{"formula": "NbOsP (niobium osmium phosphide)", "sg": "F-43m, #216", "xc": "HSE12", "polycrystalline Poisson's ratio ν (Hill average)": 0.333, "isotropic aggregate VP [km/s]": 5.928, "transverse sound velocity vt of the polycrystalline aggregate [km/s]": 2.970, "Debye temperature (elastic) [K]": 389.5}
{"formula": "antifluorite K2Se", "xc": "DFT (PBEsol)", "polycrystalline Poisson's ratio ν (Hill average)": 0.285, "isotropic aggregate VP [km/s]": 3.513, "transverse sound velocity vt of the polycrystalline aggregate [km/s]": 1.926, "Debye temperature (elastic) [K]": 192.1}
{"formula": "LaRu", "sg": "Pm-3m", "xc": "HSEsol+SOC", "polycrystalline Poisson's ratio ν (Hill average)": 0.359, "isotropic aggregate VP [km/s]": 4.045, "transverse sound velocity vt of the polycrystalline aggregate [km/s]": 1.899, "Debye temperature (elastic) [K]": 228.5}
{"formula": "A15 BiNb3", "xc": "DFT (PBEsol)", "polycrystalline Poisson's ratio ν (Hill average)": 0.314, "isotropic aggregate VP [km/s]": 5.029, "transverse sound velocity vt of the polycrystalline aggregate [km/s]": 2.621, "Debye temperature (elastic) [K]": 329.1}
{"formula": "Au-Ag-Cu compound Au2AgCu", "sg": "Cmmm, #65", "xc": "DFT (PBEsol)", "polycrystalline Poisson's ratio ν (Hill average)": 0.385, "isotropic aggregate VP [km/s]": 3.737, "transverse sound velocity vt of the polycrystalline aggregate [km/s]": 1.616, "Debye temperature (elastic) [K]": 217.5}
{"formula": "Mg-Au-Al compound MgAu2Al", "sg": "Cm, #8", "xc": "DFT (PBEsol)", "polycrystalline Poisson's ratio ν (Hill average)": 0.359, "isotropic aggregate VP [km/s]": 3.727, "transverse sound velocity vt of the polycrystalline aggregate [km/s]": 1.746, "Debye temperature (elastic) [K]": 228.7}
{"formula": "Y3AlO (yttrium aluminum oxide)", "sg": "Pm-3m, #221", "xc": "hybrid DFT (HSE06)", "polycrystalline Poisson's ratio ν (Hill average)": 0.248, "isotropic aggregate VP [km/s]": 5.698, "transverse sound velocity vt of the polycrystalline aggregate [km/s]": 3.297, "Debye temperature (elastic) [K]": 395.4}
{"formula": "RhPtAl2", "sg": "Pmmm", "xc": "DFT (PBEsol)", "polycrystalline Poisson's ratio ν (Hill average)": 0.343, "isotropic aggregate VP [km/s]": 5.359, "transverse sound velocity vt of the polycrystalline aggregate [km/s]": 2.623, "Debye temperature (elastic) [K]": 366.3}
{"formula": "Mg-Hf-Pd-In compound MgHfPdIn", "sg": "F-43m, #216", "xc": "hybrid DFT (HSE06)", "polycrystalline Poisson's ratio ν (Hill average)": 0.368}
{"formula": "Ca6HfSe8 (calcium hafnium selenide)", "sg": "Fm-3m, #225", "xc": "MACE-MPA-0 (machine-learned potential)", "polycrystalline Poisson's ratio ν (Hill average)": 0.228, "isotropic aggregate VP [km/s]": 4.361, "transverse sound velocity vt of the polycrystalline aggregate [km/s]": 2.590, "Debye temperature (elastic) [K]": 281.6}
{"formula": "GaNbO4 (gallium niobium oxide)", "sg": "F-43m, #216", "xc": "BLYP", "polycrystalline Poisson's ratio ν (Hill average)": 0.404, "isotropic aggregate VP [km/s]": 6.579, "transverse sound velocity vt of the polycrystalline aggregate [km/s]": 2.635, "Debye temperature (elastic) [K]": 299.0}
{"formula": "AlNbO4", "sg": "F-43m", "xc": "DFT (PBEsol)", "polycrystalline Poisson's ratio ν (Hill average)": 0.399, "isotropic aggregate VP [km/s]": 7.519, "transverse sound velocity vt of the polycrystalline aggregate [km/s]": 3.077, "Debye temperature (elastic) [K]": 361.4}
{"formula": "TiPd7", "sg": "Fm-3m", "xc": "hybrid DFT (HSE06)", "polycrystalline Poisson's ratio ν (Hill average)": 0.341, "isotropic aggregate VP [km/s]": 4.955, "transverse sound velocity vt of the polycrystalline aggregate [km/s]": 2.435, "Debye temperature (elastic) [K]": 331.2}
{"formula": "pyrite-type RuS2", "sg": "Pa-3, #205", "case": "pressurized to 6 GPa", "xc": "DFT (PBEsol)", "polycrystalline Poisson's ratio ν (Hill average)": 0.244, "isotropic aggregate VP [km/s]": 7.963, "transverse sound velocity vt of the polycrystalline aggregate [km/s]": 4.635, "Debye temperature (elastic) [K]": 634.1}
{"formula": "Ca-Ni-Cu compound Ca2NiCu", "sg": "Amm2, #38", "xc": "DFT (PBEsol)", "polycrystalline Poisson's ratio ν (Hill average)": 0.283, "isotropic aggregate VP [km/s]": 4.389, "transverse sound velocity vt of the polycrystalline aggregate [km/s]": 2.413, "Debye temperature (elastic) [K]": 286.9}
{"formula": "Na-Sr-Zn-Bi compound NaSrZnBi", "sg": "F-43m, #216", "xc": "vdW-DF2", "polycrystalline Poisson's ratio ν (Hill average)": 0.271, "isotropic aggregate VP [km/s]": 2.812, "transverse sound velocity vt of the polycrystalline aggregate [km/s]": 1.575, "Debye temperature (elastic) [K]": 163.4}
{"formula": "TiNbSi2", "sg": "Immm", "xc": "DFT (PBEsol)", "polycrystalline Poisson's ratio ν (Hill average)": 0.309, "isotropic aggregate VP [km/s]": 6.763, "transverse sound velocity vt of the polycrystalline aggregate [km/s]": 3.558, "Debye temperature (elastic) [K]": 481.9}